Calculated properties

compound	system	theory	remark	triple donor level (+3/+2) above Ev [eV]	triple donor level (+3/+2) below Ec [eV]	double donor level (+2/+1) above Ev [eV]	double donor level (+2/+1) below Ec [eV]	donor level (+1/0) above Ev [eV]	donor level (+1/0) below Ec [eV]
monoclinic HfO2	point defect N_O, 4e Wyckoff site with mixed coordination by hafnium (3) and oxygen (1), ⟨d⟩ = 2.19 Å over all neighbours	HSE06 hybrid DFT	a charge may not be stable; the host's gap may be too narrow; not checked against measurements	1.46	4.23	1.60	4.09	1.76	3.93